{"compound": "zincblende Ge0.5Si0.5", "system": "W(i) center, ordered model, neutral, 1e20 defects/cm³, 300 K, relaxation-time approximation", "method": "HSE06 (partly with r²SCAN force constants) + T-matrix and Boltzmann transport", "remark": "the same calculation in r2SCAN missed its lab check; from a small supercell, whose images affect the defect strongly; the real, disordered material conducts heat much less well", "phonon frequency f_50 at 50% of the accumulated κ_ph [THz]": 1.2, "phonon MFP at 50% thermal conductivity accumulation [nm]": 840}
{"compound": "clean amorphous InGaZnO4 with adsorbed HCl", "system": "coverage 0.86 per nm², intact", "method": "RPBE-D3//r²SCAN+rVV10", "remark": "not checked against measurements; one small patch, and a learned potential made the glass; at best metastable, as a reacted form is lower in r2SCAN+rVV10", "adsorption energy, defined as E(adsorbate/surface) − E(surface) − E(free adsorbate) [eV]": -0.35}